Simulation summary

With HSE06 hybrid DFT, we obtain for the potassium titanium fluoride KTiF$_5$ in P4/m a calculated VBM–CBM gap of 6.18 eV.
With HSE06 hybrid DFT, we obtain for Bi$_3$ClO$_4$ in P4/mmm a calculated VBM–CBM gap of 1.90 eV. When Bi3ClO4 (phase not stated) is measured, the band gap is 2.8 eV.
With HSE06 hybrid DFT, we obtain for the rubidium tin chloride RbSn$_2$Cl$_5$ in I4/mcm a calculated VBM–CBM gap of 3.78 eV.
Calculations on the barium cerium fluoride BaCeF$_6$ in R-3 with DD-r2SCANH with spin-orbit coupling yield a calculated VBM–CBM gap of 7.60 eV.
With DD-RSH-CAM with spin-orbit coupling, we obtain for Cd2SiO4 in Fddd a calculated VBM–CBM gap of 4.68 eV.
With r2SCAN+rVV10, we obtain for ClGaSe in Pnnm a calculated VBM–CBM gap of 3.11 eV.
Calculations on Sb2As2S5I2 in C2 with HSE06 hybrid DFT yield a calculated VBM–CBM gap of 2.21 eV.
With HSE06 hybrid DFT, we obtain for Br$_3$Cl$_6$Ga in R-3 a calculated VBM–CBM gap of 2.87 eV.
Calculations on NdOBr in R-3m with r2SCAN+rVV10 (remark: 4f levels left out) yield a calculated VBM–CBM gap of 3.87 eV.
With HSE06 hybrid DFT, we obtain for the copper gold chloride CuAuCl$_4$ in C2/c a calculated VBM–CBM gap of 0.99 eV.
With DD-r2SCANH with spin-orbit coupling, we obtain for zinc-blende AgI a calculated VBM–CBM gap of 2.93 eV. Measurements on AgI (F-43m) find a band gap of 2.8 eV (zincblende).
With HSE06 hybrid DFT, we obtain for the rhenium gallium silicide ReGaSi in P4/nmm a calculated VBM–CBM gap of 0.70 eV.